DFT results

Calculations on the O atom (of those within 4 Å) whose 1s level changes most at an O vacancy (charge 0) in amorphous In-Ga-Zn-O (In:Ga:Zn = 10:1:1) with r2SCAN with half a core hole (remark: such values missed their lab check; a learned potential made the glass; most sites may ionize in a larger cell; some sites include a lasting rearrangement of the glass) yield a mean change in the oxygen K-edge X-ray absorption onset energy of the same atom on introducing the defect (14 sites) of -0.51 eV, an edge-onset shift ΔE in the O K-edge absorption spectrum versus the same atom in the defect-free host, lowest of 14 sites of -1.02 eV, a change in onset energy of an atom's O K-edge absorption on introducing the defect, highest of 14 sites of 0.08 eV, a 1σ dispersion of the change in onset position of the oxygen K absorption edge over 14 sites of 0.27 eV, a mean change in the oxygen K-edge X-ray absorption onset energy of the same atom on introducing the defect (3 sites coordinated to 2 In and 1 Ga) of -0.62 eV and a shift of the onset of the O K-edge absorption (relative to the same atom without the defect, mean over the 5 sites where it's bonded to 4 In) of -0.44 eV.
With ωB97X-D3(BJ), we obtain for the gas-phase oxygen atom transfer reaction MoOCl3 + CO → MoCl3 + CO2 a Mo–O bond distance (reacting bond, first reactant) of 1.64 Å, a Mayer bond order of the reacting Mo-O bond in the first reactant of 2.10 and a q(Mo) (Hirshfeld, reactant 1) of 0.76 e.
With PBE0-D3(BJ)//ωB97X-D3(BJ), we obtain for the gas-phase dissociative electron attachment e⁻ + GeMe3(NC4H8) → GeMe2(NC4H8) + CH3⁻ (ligand: pyrrolidino) (remark: not checked against measurements) a thermochemical reaction threshold ΔE(0 K) of 3.26 eV.
Calculations on C_N at the (10-10) IDB* inversion domain boundary in Al1 N1 [#186] (defect charge of -1) with HSE06 on r2SCAN geometries (remark: not checked against measurements) yield a segregation energy at the site closest to the fault plane (negative = bound) of 0.074 eV and a minimum segregation energy among sites near the fault, negative if attractive of -0.032 eV.
Calculations on gaseous SbH2(SH) with PBE0-D3(BJ) yield a total dipole moment of 1.51 D, an orbital energy of the HOMO of -7.33 eV, a calculated HOMO-LUMO energy gap of 5.99 eV, a zero-point correction of 59.6 kJ mol⁻¹, a standard entropy S° at 298 K of 293 J/(mol K) and a harmonic frequency of the strongest IR band of 1957 1/cm.
Calculations on a Zn atom (bonded to 4 O; to 5 O without the defect; 2.46 Å from the defect) at interstitial H (charge -1; as a hydroxyl; nearest metals Zn at 2.4 Å, Zn at 2.5 Å, In at 2.7 Å, In at 2.7 Å and In at 3.5 Å) in a-In-Zn-O (cation ratio In:Zn = 5:1) with r²SCAN (remark: such values missed their lab check; a learned potential made the glass; it may ionize in a larger cell; metals trap two of the electrons, and in HSE06 such forms are almost never as stable as charge +1; includes a lasting rearrangement of the glass) yield a C_Q(⁶⁷Zn) of 36.1 MHz and an EFG asymmetry parameter η of 0.18.
Calculations on the Zr interstitial (Zr_i) in zincblende SiGe (ordered alloy, lowest-energy configuration along the migration path) with HSE06 (remark: not checked against measurements) yield a relaxation volume in charge state 0 of 15.8 Å3.
With GGA-PBEsol, we obtain for L12 TaRh3 [Pm-3m] (r2SCAN structure) a ⟨vF⟩ of 6.14 ×10⁵ m/s.
With LAK on r2SCAN geometries, we obtain for an O atom (bonded to 1 In and 2 Ga; 3.05 Å from the defect) at an O vacancy (charge 0; the missing O was bonded to 2 In and 1 Ga; nearest metals Ga at 1.6 Å, In at 2.2 Å, In at 2.6 Å, Ga at 3.0 Å and In at 3.6 Å) in a-In-Ga-O (cation ratio In:Ga = 3:1) (remark: such values missed their lab check; a learned potential made the glass) a ¹⁷O QCC (C_Q) of 4.72 MHz.
Calculations on layered hexagonal phase of AlN with an yttrium cation fraction of 16.7%, constrained to stay flat (lattice-matched in plane to wurtzite (0001), biaxially strained by 0%, one SQS supercell (Al40Y8N48)) with r²SCAN (remark: not checked against measurements) yield a total energy relative to the wurtzite-structure film of 402.1 meV per formula unit.
Calculations on the gas-phase oxygen transfer MoCp2 + N2O → MoOCp2 + N2 with transition-state theory with Eckart tunneling on ωB97M-V//ωB97X-D3(BJ) (remark: this method missed its lab check on rates; spin-contaminated; needs a change of spin, so may be far slower; overstated, as the saddle lies below the reactants) yield a decadic logarithm of the fraction of reactive collisions for the singlet pathway in the infinite-pressure limit at 100 °C of -1.0, a decadic logarithm of the fraction of reactive collisions for the singlet pathway in the infinite-pressure limit at 200 °C of -1.9, a decadic logarithm of the fraction of reactive collisions for the singlet pathway in the infinite-pressure limit at 300 °C of -2.5 and a decadic logarithm of the fraction of reactive collisions for the singlet pathway in the infinite-pressure limit at 400 °C of -2.8.
With ωB97X-D3(BJ), we obtain for gaseous GeH2(GeH3)⁻ (singlet, anion of: (germyl)dihydridogermanium) a zero-point energy correction of 0.970 eV, a minimum harmonic frequency ω_min of 145 1/cm and a highest vibrational frequency in the harmonic approximation of 2018 1/cm.
With B3LYP-D4/C-PCM, we obtain for the fourth intermediate in the aqueous cleavage of the Si-N bond of Si(NH2)2F-NHSiH3 (a cluster model of silicon nitride) by HF2⁻ (3 further explicit waters, etchant at 1 mol/L, associative path; at this point: adduct) a length of the Si–N bond to the leaving group of 2.048 Å.
With rev-vdW-DF2 on r2SCAN+rVV10 geometries, we obtain for one Cl2 molecule in bridged organosilica glass (SiCOH) with 25% CH2 and 75% O bridges (simulated as Si32C16O48H32) (remark: not checked against measurements; the glass is a bond-switching model; for the intact gas, which may also react with the glass) a dissolution energy at the most favourable site (referenced to the free gas, negative for binding, 5-cell median) of -0.56 eV.
Calculations on an ordered monolayer of the carboxylic acid C11H5F17O2 (R-COOH → RCOO* + ½ H2, R = 1H,1H,2H,2H-perfluorodecyl) on pristine (0001) facet of Ru (Γ = 2.27 molecules nm⁻², 1/cell) with optB88-vdW on rev-vdW-DF2 geometries (remark: this kind of calculation missed its lab check; such changes were mostly too negative; noisy by about 0.05 eV) yield a work function change upon coating of -0.69 eV.
Calculations on N on O's site in amorphous In-Ga-Zn oxide (In:Ga:Zn = 4:2:3) (at an O site originally bonded to Ga at 1.89 Å, Ga at 1.92 Å, In at 2.29 Å, In at 2.30 Å, Fermi level at the conduction band minimum, against ½N2 and ½O2) with DD-PBE0 (remark: a learned potential made the glass; not checked against measurements, and a related check on crystals missed; a single hole may be bound too weakly; one site in one model) yield a defect formation energy, q = 0 of 4.49 eV.
With B2GP-PLYP-D3(BJ)//ωB97X-D3(BJ), we obtain for the gas-phase dissociative ionization e⁻ + Cu(NHMe) → Cu + NHMe⁺ (rearranged) + 2 e⁻ (remark: not checked against measurements) a thermochemical reaction threshold ΔE(0 K) of 8.13 eV.
Calculations on a substitutional O impurity (O_Ge) in diamond-cubic Ge with HSE06 (remark: a further charge may be stable; this method missed its lab check) yield a q_max (stable charge states) of 0.00 e.
With B2GP-PLYP-D3(BJ)//ωB97X-D3(BJ), we obtain for the process e⁻ + Rh(O2CH)2 → Rh(O2CH)⁻ + O2CH (DEA, gas phase) (remark: not checked against measurements; a ground state's spin is unsure) a thermochemical reaction threshold ΔE(0 K) of 2.95 eV.
With CCSD(T)//ωB97X-D3(BJ), we obtain for the gas-phase ion-pair formation e⁻ + ZnEt(OSiH3) → Zn(OSiH3)⁻ + C2H5⁺ + e⁻ (remark: not checked against measurements) a thermochemical reaction threshold ΔE(0 K) of 9.12 eV.
Calculations on an M-phase (P21/c) Hf0.5Zr0.5O2 (-111) film with 5 layers of metal ions and vacuum on both sides (Hf/Zr alternating plane by plane, after adsorption of 1 NH3 per side per 44 Å² cell) with r2SCAN+rVV10 (remark: not checked against measurements) yield an interlayer relaxation between cation layers 1 and 2 relative to the bulk (numbered from the surface, averaged over both faces) of 0.3 % and an interlayer relaxation between cation layers 2 and 3 relative to the bulk (numbered from the surface, averaged over both faces) of -0.1 %.
Calculations on a Zn atom (bonded to 4 O; 3.30 Å from the defect) at interstitial H (charge -1; as a hydroxyl; nearest metals Zn at 2.2 Å, Zn at 2.3 Å, Zn at 2.4 Å, Zn at 2.6 Å and In at 2.8 Å) in a-In-Zn-O (cation ratio In:Zn = 1:3) with LAK on r2SCAN geometries (remark: such values missed their lab check; a learned potential made the glass; it may ionize in a larger cell; metals trap two of the electrons, and in HSE06 such forms are almost never as stable as charge +1) yield a C_Q(⁶⁷Zn) of -24.6 MHz.
Calculations on the hydrolysis of the Si-Si bond in SiH2(OH)-SiH2OH (a cluster model of silicon) in aqueous solution (associative reaction in pure water with 3 more waters included explicitly) with ωB97M-V/SMD//B3LYP-D4 (remark: this method missed its lab check) yield an electronic energy of the product complex relative to the isolated reactants of -152.3 kJ mol⁻¹.
With r²SCAN, we obtain for an In atom (with a share of the trapped electrons; neighbours O at 2.17, 2.19, 2.26, 2.30 and 2.31 Å; nearest metal In at 2.97 Å; 3.21 Å from the defect) at interstitial H (charge -1; as a hydroxyl; nearest metals Ga at 2.5 Å, Ga at 2.5 Å, Ga at 2.8 Å, Ga at 2.9 Å and In at 3.0 Å) in InGaZnO4 (amorphous) (remark: not checked against measurements; a learned potential made the glass; metals trap two of the electrons, and in HSE06 such forms are almost never as stable as charge +1; includes a lasting rearrangement of the glass; without the cell's charged background, about 0.2 eV higher per unit of positive charge; with the core hole its sign may differ) an initial-state contribution to the In 1s binding energy shift from the average over In atoms in the defect-free film of 0.31 eV and an initial-state In 1s core-level shift (CLS) from the same atom's binding energy in the pristine structure of 0.46 eV.
With HSE06, we obtain for Ga3 Ni2 [#164] (r²SCAN geometry) a ⟨vF⟩ of 10.3 ×10⁵ m/s.
With RPBE ΔSCF on r2SCAN+rVV10 geometries, we obtain for a C atom (bonded to 2 H and 2 C; one of 2 alike) of gaseous tricarbonyl(1,3-cyclohexadiene)ruthenium (Ru(chd)(CO)3) (single molecule in vacuum) (remark: its lab check passed, but lacked some of these elements) a C 1s core ionization energy (vacuum-level reference, calibrated using one measured peak) of 290.52 eV and an EB(C 1s) − EB(C 1s of C bonded to 4 H in gas-phase CH4) of -0.32 eV.
Calculations on a Cl atom (bonded to Si of the surface) of reacted atomic Cl (bonded to the surface, from which CH3 came loose) on SiO2 (amorphous, Si-CH3 coverage 4.1 nm⁻²) (surface concentration Γ = 0.69 nm⁻²) with r2SCAN ΔSCF on r2SCAN+rVV10 geometries (remark: not checked against measurements; one small patch, and a learned potential made the glass; other products may be lower) yield a ΔBE(Cl 2p3/2) vs. Cl bonded to H in HCl(g) of -2.42 eV, an initial-state component of the Cl 2p3/2 binding energy shift with respect to Cl bound to H in gaseous HCl of -0.62 eV and a core-hole screening part of the Cl 2p3/2 CLS relative to Cl bonded to H in an isolated HCl molecule of -1.80 eV.
Calculations on the gas-phase dissociative electron attachment e⁻ + Al(CF3)Cl → AlCl + CF3⁻ with PBE0-D3(BJ)//ωB97X-D3(BJ) (remark: not checked against measurements) yield a thermochemical reaction threshold ΔE(0 K) of -0.21 eV.
With a collision-limit estimate on r2SCAN-D4//PBE0-D3(BJ), we obtain for the gas-phase reaction Si(NMe2)3(dmae) → Si(NMe2)3 + dmae (dmae: 2-dimethylaminoethoxo) (remark: not checked against measurements) a log10 of the upper-bound first-order rate constant (s⁻¹) in the high-pressure limit at 200 °C of -27.1, a log10 of the upper-bound first-order rate constant (s⁻¹) in the high-pressure limit at 300 °C of -18.5 and a log10 of the upper-bound first-order rate constant (s⁻¹) in the high-pressure limit at 400 °C of -12.5.
Calculations on gaseous Ni(PF3)4 with PBE0-D3(BJ) yield a permanent electric dipole moment of 0.00 D, an E(HOMO) of -8.18 eV, a calculated HOMO–LUMO energy gap of 7.06 eV, a vibrational zero-point energy of 112.4 kJ mol⁻¹ and a standard entropy S° at 298 K of 630 J/(mol K).
With ωB97M-V//ωB97X-D3(BJ), we obtain for gaseous CrO(NH2)2 (name: diamidooxochromium) (remark: not checked against measurements) an AIE of 8.20 eV.
With harmonic transition-state theory on rev-vdW-DF2, we obtain for formation of cyclo[CCH(O)CH2CH2CCHCH2CH]* and H* from cyclo[CCH(O)CH2CH2CCHCH2CH2]* on the Rh(211) facet (remark: this method missed its lab check on barriers) a 200 °C forward rate constant, log10(k/s⁻¹) of 11.8, a 300 °C forward rate constant, log10(k/s⁻¹) of 12.1, a 400 °C forward rate constant, log10(k/s⁻¹) of 12.3 and a 300 °C reverse rate constant per site at unit coverages, log10(k/s⁻¹) of 6.1.